Simulation summary

According to HSE06 hybrid DFT, the point defect Va_Si in orthorhombic BaSiO₃ has a zero phonon line (hole capture at charge -2) of 3.40 eV, a relaxation energy (hole capture at charge -2) of 2.00 eV, an emission peak if radiative (hole capture at charge -2) of 1.40 eV and an emission width at 300 K (hole capture at charge -2) of 0.88 eV.

At the r²SCAN with HSE06 band edges level, the point defect Ni_Al in w-AlN shows a zero phonon line (electron capture at charge 0) of 2.92 eV, a relaxation energy (electron capture at charge 0) of 0.63 eV, a mean phonon energy (electron capture at charge 0) of 86 meV, a lower bound on the Huang Rhys factor (electron capture at charge 0) of 7.3, a classical barrier to nonradiative capture (electron capture at charge 0) of 2.10 eV and an emission peak if radiative (electron capture at charge 0) of 2.29 eV.